Crystal; Symmetry; System; Theory; Remark; Result
Sr2Hf3S8; No. 12; under 2 GPa pressure; r2SCAN; -; "longest center-to-vertex distance in the S coordination polyhedron 2.954 Å; relative volume change -3.295 %"
TiMnAlGa; I4/mmm; -; PBEsol; -; "DOS near E_F (about ±0.4 eV) 0.700 states/eV per atom; spin polarisation near the Fermi level -10.80 %; Voigt–Reuss–Hill shear modulus 77.54 GPa; Young's modulus (Voigt–Reuss–Hill average) 194.7 GPa; max. Γ phonon freq. (computed cell) 333.8 cm^-1; maximum local spin moment 2.353 μB"
ZnSiO3 (zinc metasilicate); No. 161; -; TASK; -; m_e* 0.38 m_0
Pt2NiAl3; R3m; +1% biaxial strain in the (11-20) plane, other dimensions held; mBEEF; -; calculated E_gap 0.00 eV
Sr6Ca2N4Se; No. 160; -; HSE06; without LO-TO splitting; maximum zone-center phonon frequency (no LO-TO splitting) 445 cm^-1
Eu4STe3; C2/m; -; MACE-MPA-0 (machine-learned potential); -; K_0 41 GPa
TaNi2; P6/mmm; -; r2SCAN; -; ΔH_f -0.14 eV atom⁻¹
Cu2HgGeTe2SSe; No. 8; uniaxial [001] strain of +2.4%; r2SCAN; -; "DOS near E_F (about ±0.2 eV) 0.071 states/eV per atom; strain-induced change in total energy 2.961 meV/atom; uniaxial stress (tension positive) 1.599 GPa"
NbRhSb; F-43m; -; PET-OMat-S (machine-learned potential); -; V/N 20.1 Å3/atom
ScRhS; No. 216; -; r2SCAN0; -; calculated E_gap 1.21 eV
Ca2RhAgGa; Imm2; -; MACE-MPA-0 (machine-learned potential); -; "Voigt–Reuss–Hill shear modulus 23.81 GPa; Young's modulus (Voigt–Reuss–Hill average) 61.91 GPa; Poisson's ratio (Voigt–Reuss–Hill average) 0.300; polycrystalline P-wave velocity 3.965 km s⁻¹; polycrystalline shear wave velocity 2.118 km s⁻¹; Debye temperature Θ_D from the average sound velocity 249.2 K"
Sc3AlN4; No. 221; under biaxial strain of +1.5% in the (001) plane; rSCAN; -; V/N 11.0 Å3/atom
MgZnO2; No. 160; uniaxial [11-20] strain of -3%; PBEsol; -; "strain-induced change in total energy 4.367 meV/atom; uniaxial stress (tension positive) -3.887 GPa"
Y2LuF3Br6; No. 12; -; r2SCAN+D3(BJ); -; "mean interatomic distance between yttrium and its 2 nearest neighbouring atoms 2.155 Å; mean interatomic distance between lutetium and its 2 nearest neighbouring atoms 2.118 Å"
BAl4As4Sb; No. 119; +3% shear deformation between [100] and [001]; r2SCAN; -; "strain-induced change in total energy 3.409 meV/atom; σ_shear 1.640 GPa"
Na4InI5; No. 71; -; HSE06; -; lowest q = 0 optical phonon frequency ν_opt (minus sign if imaginary) 27.34 cm^-1
GaAl2B2N5; R3m; -; PBEsol; -; "lattice parameter a 2.917 Å; c-axis length 35.88 Å; volumetric mass density 4.056 g/cm3; mean distance to the closest neighbouring atom 1.693 Å; d_min(N–first shell) 1.503 Å; longest center-to-vertex distance in the N coordination polyhedron 1.930 Å"
K2TeO4 (dipotassium tellurate); No. 139; -; PBEsol; -; low-frequency dielectric constant 13.4
W3TiC4; Amm2; -; r2SCAN+SOC; -; ΔH_f -0.20 eV atom⁻¹
LaSc2NS2; P-3m1; -; PBEsol; -; "elastic constant C33 209.4 GPa; elastic constant C44 95.37 GPa; Poisson's ratio (Voigt–Reuss–Hill average) 0.255; polycrystalline P-wave velocity 6.512 km s⁻¹; polycrystalline shear wave velocity 3.737 km s⁻¹; Debye temperature Θ_D from the average sound velocity 481.9 K"
Sr3AsBr3; Pm-3m; -; HSE06; -; calculated E_gap 2.28 eV
PdMn7; No. 225; -; HISS; -; calculated E_gap 0.00 eV
Mg2CaBN3; No. 194; under biaxial strain of -1% in the (0001) plane; r2SCAN; without LO-TO splitting; maximum zone-center phonon frequency (no LO-TO splitting) 1796 cm^-1
LiBaSb; No. 194; -; PET-OMat-S (machine-learned potential); -; lowest q = 0 optical phonon frequency ν_opt (minus sign if imaginary) 59.81 cm^-1
Ta5Ru; Cmmm; +4.5% uniaxial strain along [100]; LDA; -; DOS near E_F (about ±0.2 eV) 0.760 states/eV per atom
ScCoIr2B2; No. 66; under biaxial strain of -1% in the (010) plane; r2SCAN; -; "lattice parameter a 5.132 Å; b 9.324 Å; c-axis length 5.954 Å; volumetric mass density 11.89 g/cm3; mean distance to the closest neighbouring atom 2.256 Å; d_min(Sc–first shell) 2.966 Å"
Ca6Cu2AuBi3; No. 71; -; PBEsol; -; V/N 25.8 Å3/atom
InSn2Te3; P-3m1; -; HSE06; doubtful: it includes the strain energy of another functional's geometry; ΔH_f -0.28 eV atom⁻¹
ZrNi2Si2; No. 139; under 10 GPa pressure; HSE06; -; DOS near E_F (about ±0.2 eV) 0.358 states/eV per atom
InBN2; No. 115; under 3 GPa pressure; HSE06; -; calculated E_gap 2.04 eV
MgLaNi2As2; P-3m1; -; LDA; -; DOS near E_F (about ±0.2 eV) 0.490 states/eV per atom
CaCd2Al2Se6; P1; -; PET-OMAD-S (machine-learned potential); -; K_0 31 GPa